Calculated properties

Task: estimate the r2SCAN result for a N-on-O substitution adjacent to a Zn-on-In substitution in bixbyite diindium trioxide (charge +3, C1 symmetry, local vibrational mode: the highest of 3) (remark: its lab check passed, but had no case like this).
Answer: isotope shift of the harmonic wavenumber (¹⁵N in place of ¹⁴N at the defect's N) -21.0 cm-1

Q: What does r2SCAN give for interstitial H next to interstitial H in rhombohedral LaAlO3 (R-3c) (charge +2, Ci symmetry, local vibrational mode: the 4th highest of 5, shared by the defect's H and H)?
A: The isotope shift of the harmonic wavenumber (D in place of H at both of the defect's H) is -323.2 cm-1 and the harmonic H/D wavenumber ratio (D in place of H at both of the defect's H) is 1.400.

Task: estimate the r2SCAN result for a H interstitial adjacent to interstitial O in A-lanthanum sesquioxide (charge +1, at a 6-fold site of O, C1 symmetry, local vibrational mode: the 2nd highest of 4, a bend or wag of H across its bond to O).
Answer: isotope shift of the harmonic wavenumber (D in place of the defect's H) -326.2 cm-1 and harmonic H/D wavenumber ratio (D in place of the defect's H) 1.406

Q: What does r2SCAN give for a N-on-P substitution adjacent to a H interstitial in zinc-blende gallium monophosphide (F-43m, No. 216) (charge 0, C3v symmetry, local vibrational mode: the 2nd highest of 4, a bend or wag of H across its bond to N, 2-fold degenerate)?
A: The isotope shift of the harmonic wavenumber (D in place of the defect's H) is -258.3 cm-1, the harmonic H/D wavenumber ratio (D in place of the defect's H) is 1.367 and the isotope shift of the harmonic wavenumber (¹⁵N in place of ¹⁴N at the defect's N) is -1.5 cm-1.

Task: estimate the r2SCAN result for a Ga-on-Al substitution adjacent to interstitial O in α-aluminum(III) oxide (R-3c, No. 167) (charge +1, C1 symmetry, local vibrational mode: the only one, mainly a stretch of O-O) (remark: its lab check passed, but had no case like this).
Answer: isotope shift of the harmonic wavenumber (¹⁸O in place of ¹⁶O at the defect's O) -30.1 cm-1 and isotope shift of the harmonic wavenumber (¹⁸O in place of ¹⁶O at an O 1.35 Å from the defect's O) -31.1 cm-1

Q: What does r2SCAN give for a Ti-on-Si substitution adjacent to interstitial C in 4H-carborundum (4H polytype, charge -1, Cs symmetry, local vibrational mode: the highest of 3, an asymmetric C-C-Si stretch)?
A: The isotope shift of the harmonic wavenumber (¹³C in place of ¹²C at the defect's C) is -35.7 cm-1 and the isotope shift of the harmonic wavenumber (¹³C in place of ¹²C at a C 1.38 Å from the defect's C) is -18.9 cm-1.

Q: What does r2SCAN give for a Mg-on-In substitution adjacent to a H interstitial in zinc-blende indium monophosphide (F-43m, No. 216) (charge 0, C3v symmetry, local vibrational mode: the 8th highest of 8, 2-fold degenerate, in a phonon gap) (remark: its lab check passed, but had no case like this; the cell may be too small)?
A: The isotope shift of the harmonic wavenumber (D in place of the defect's H) is -3.5 cm-1, the harmonic H/D wavenumber ratio (D in place of the defect's H) is 1.018 and the isotope shift of the harmonic wavenumber (²⁶Mg in place of ²⁴Mg at the defect's Mg) is -1.6 cm-1.

Task: estimate the r2SCAN result for interstitial N in wurtzite aluminium nitride (charge -3, Cs symmetry, local vibrational mode: the only one found about its light atoms, mainly a stretch of Al-N).
Answer: isotope shift of the harmonic wavenumber (¹⁵N in place of ¹⁴N at the defect's N) -8.6 cm-1

Task: estimate the r2SCAN result for a C-on-As substitution adjacent to an O-on-As substitution in zinc-blende aluminium arsenide (F-43m, No. 216) (charge 0, Cs symmetry, local vibrational mode: the 3rd highest of 12 found about its light atoms, mainly a stretch of Al-C) (remark: further local modes may be missing).
Answer: isotope shift of the harmonic wavenumber (¹³C in place of ¹²C at the defect's C) -18.2 cm-1

Task: estimate the r2SCAN result for a substitutional N atom adjacent to an O interstitial in diamond-cubic germanium (at the measured lattice, charge +1, Cs symmetry, local vibrational mode: the 3rd highest of 5, shared by the defect's O and N).
Answer: isotope shift of the harmonic wavenumber (¹⁸O in place of ¹⁶O at the defect's O) -7.1 cm-1 and isotope shift of the harmonic wavenumber (¹⁵N in place of ¹⁴N at the defect's N) -4.4 cm-1

Task: estimate the r2SCAN result for a Si-on-In substitution adjacent to a Ga-site vacancy in CuAu-type In0.5Ga0.5As (In and Ga in alternate (001) planes (the real alloy is mostly random), charge -2, C1 symmetry, local vibrational mode: the 2nd highest of 3).
Answer: isotope shift of the harmonic wavenumber (³⁰Si in place of ²⁸Si at the defect's Si) -9.3 cm-1

Q: What does r2SCAN give for Be on Ga's site next to Be on Ga's site in wurtzite GaN (P63mc) (charge -1, Cs symmetry, local vibrational mode: the 4th highest of 9, in a phonon gap) (remark: its lab check passed, but had no case like this)?
A: The isotope shift of the harmonic wavenumber (¹⁵N in place of ¹⁴N at an N 1.77 Å from the defect's Be) is -4.5 cm-1.

Q: What does r2SCAN give for Mg on Ga's site next to Si on Ga's site in beta-Ga2O3 (C2/m) (charge 0, at a 6-fold site of Ga and a 4-fold site of Ga, C1 symmetry, local vibrational mode: the 4th highest of 4, mostly of atoms other than the defect's Si) (remark: its lab check passed, but had no case like this; may lie within the host's longitudinal optical band)?
A: The isotope shift of the harmonic wavenumber (³⁰Si in place of ²⁸Si at the defect's Si) is -2.3 cm-1.

Q: What does r2SCAN give for C on As's site next to interstitial H in cubic BAs (F-43m) (charge -1, C3v symmetry, local vibrational mode: the 7th highest of 7 found about its light atoms, 2-fold degenerate, in a phonon gap) (remark: its lab check passed, but had no case like this; further local modes may be missing)?
A: The isotope shift of the harmonic wavenumber (¹³C in place of ¹²C at the defect's C) is -5.1 cm-1.

Q: What does r2SCAN give for interstitial B in c-boron nitride (charge -1, Cs but nearly C2v symmetry, local vibrational mode: the 2nd highest of 3, mostly of atoms other than the defect's B)?
A: The isotope shift of the harmonic wavenumber (¹⁰B in place of ¹¹B at the defect's B) is 1.2 cm-1 and the isotope shift of the harmonic wavenumber (¹⁵N in place of ¹⁴N at an N 1.32 Å from the defect's B) is -28.1 cm-1.

Q: What does r2SCAN give for Hf on Ge's site next to interstitial H in alpha-quartz GeO2 (P3121) (charge +1, C1 symmetry, local vibrational mode: the highest of 3, mainly a stretch of O-H) (remark: rough, as the stretch pulls hard on its neighbours)?
A: The isotope shift of the harmonic wavenumber (D in place of the defect's H) is -767.6 cm-1, the harmonic H/D wavenumber ratio (D in place of the defect's H) is 1.368 and the isotope shift of the harmonic wavenumber (¹⁸O in place of ¹⁶O at an O 1.01 Å from the defect's H) is -10.3 cm-1.

Q: What does r2SCAN give for N on O's site next to Si on Y's site in cubic Y2O3 (Ia-3) (charge +2, C1 symmetry, local vibrational mode: the 5th highest of 5, mainly a stretch of O-N) (remark: its lab check passed, but had no case like this; may lie within the host's longitudinal optical band)?
A: The isotope shift of the harmonic wavenumber (¹⁵N in place of ¹⁴N at the defect's N) is -8.6 cm-1 and the isotope shift of the harmonic wavenumber (¹⁸O in place of ¹⁶O at an O 1.60 Å from the defect's N) is -18.9 cm-1.

Q: What does r2SCAN give for an O-site vacancy adjacent to a H interstitial in bromellite (beryllium monoxide) (charge -1, Cs symmetry, local vibrational mode: the 3rd highest of 3)?
A: The isotope shift of the harmonic wavenumber (D in place of the defect's H) is -383.6 cm-1 and the harmonic H/D wavenumber ratio (D in place of the defect's H) is 1.345.

Task: estimate the r2SCAN result for a B-on-Mg substitution adjacent to a Ga-on-Mg substitution in MgO (magnesium monoxide) (Fm-3m, No. 225) (charge +2, Cs symmetry, local vibrational mode: the highest of 4) (remark: its lab check passed, but had no case like this).
Answer: isotope shift of the harmonic wavenumber (¹⁰B in place of ¹¹B at the defect's B) 41.9 cm-1

Task: estimate the r2SCAN result for a B-on-Ge substitution adjacent to a Si-site vacancy in zinc-blende Si0.5Ge0.5 (an ordered alloy, charge 0, C3v symmetry, local vibrational mode: the 3rd highest of 3, 2-fold degenerate, in a phonon gap) (remark: its lab check passed, but had no case like this; a nearby empty level may soften the modes too much; may depend on the cell's size and k-points).
Answer: isotope shift of the harmonic wavenumber (¹⁰B in place of ¹¹B at the defect's B) 1.4 cm-1

Task: estimate the r2SCAN result for an Al-on-Hf substitution adjacent to a Si-on-Hf substitution in HfO2 (hafnium(IV) oxide) (Pca2_1, No. 29) (charge -1, C1 symmetry, local vibrational mode: the 2nd highest of 3, mainly a stretch of O-Si) (remark: its lab check passed, but had no case like this).
Answer: isotope shift of the harmonic wavenumber (³⁰Si in place of ²⁸Si at the defect's Si) -4.5 cm-1 and isotope shift of the harmonic wavenumber (¹⁸O in place of ¹⁶O at an O 1.66 Å from the defect's Si) -30.0 cm-1

Q: What does r2SCAN give for a C-on-O substitution adjacent to a C-on-O substitution in ordered Hf0.5Zr0.5O2 (Pc, No. 7) (polar orthorhombic phase, Hf and Zr in alternate (001) planes, charge +4, at a 4-fold site of O, C1 symmetry, local vibrational mode: the 3rd highest of 4) (remark: its lab check passed, but had no case like this; the structure may be metastable in r2SCAN)?
A: The isotope shift of the harmonic wavenumber (¹³C in place of ¹²C at both of the defect's C) is -13.3 cm-1.

Task: estimate the r2SCAN result for a Si antisite on the N site adjacent to a Ti-on-Si substitution in β-trisilicon tetranitride (charge +2, Cs symmetry, local vibrational mode: the highest of 2, mainly a stretch of N-Si) (remark: the ground state's spin is unsure; may lie within the host's longitudinal optical band).
Answer: isotope shift of the harmonic wavenumber (³⁰Si in place of ²⁸Si at the defect's Si) -4.5 cm-1

Task: estimate the r2SCAN result for a N-on-O substitution adjacent to a Si-on-Zr substitution in monoclinic zirconium(IV) oxide (P2_1/c, No. 14) (charge -1, at a 4-fold site of O, C1 symmetry, local vibrational mode: the 2nd highest of 3) (remark: its lab check passed, but had no case like this; may lie within the host's longitudinal optical band).
Answer: isotope shift of the harmonic wavenumber (³⁰Si in place of ²⁸Si at the defect's Si) -3.6 cm-1 and isotope shift of the harmonic wavenumber (¹⁵N in place of ¹⁴N at the defect's N) -3.0 cm-1

Q: What does r2SCAN give for F on S's site next to O on S's site in 2H-MoS2 (P63/mmc) (2H polytype, at the measured lattice, charge 0, Cs symmetry, local vibrational mode: the highest of 4)?
A: The isotope shift of the harmonic wavenumber (¹⁸O in place of ¹⁶O at the defect's O) is -23.2 cm-1.

Q: What does r2SCAN give for an O-on-As substitution adjacent to a Zn-on-Ga substitution in ZB gallium monoarsenide (charge 0, C3v symmetry, local vibrational mode: the highest of 2, 2-fold degenerate)?
A: The isotope shift of the harmonic wavenumber (¹⁸O in place of ¹⁶O at the defect's O) is -20.6 cm-1.

Task: estimate the r2SCAN result for a B-on-Si substitution adjacent to a La-on-Hf substitution in zircon-type hafnium(IV) silicate (charge 0, Cs symmetry, local vibrational mode: the 3rd highest of 3, in a phonon gap) (remark: its lab check passed, but had no case like this).
Answer: isotope shift of the harmonic wavenumber (¹⁰B in place of ¹¹B at the defect's B) 6.7 cm-1